Computed values

With r2SCAN+rVV10, we obtain for a neutral N interstitial in InGaAl2N4 [P-42m] (64-atom cell) a total spin moment per cell of 1 μ_B and a largest single-site spin moment (m_max) of 0.240 μ_B.